DFT results

r2SCAN meta-GGA predicts that the 119Sn Mössbauer spectrum of SnZnGe$_{2}$O$_{6}$ in C2/c, monoclinic has an isomer shift against CaSnO3 or SnO2 (Sn) of 3.06 mm/s, a quadrupole splitting (Sn) of 1.91 mm/s, a field gradient Vzz (Sn) of -22.4 ×10²¹ V/m² and a field gradient's asymmetry (Sn) of 0.45. r2SCAN meta-GGA gives the 119Sn Mössbauer spectrum of CaSn2F11 in Ibam an isomer shift against CaSnO3 or SnO2 (Sn) of -0.29 mm/s, a quadrupole splitting (Sn) of -1.57 mm/s, a field gradient Vzz (Sn) of 18.8 ×10²¹ V/m² and a field gradient's asymmetry (Sn) of 0.16.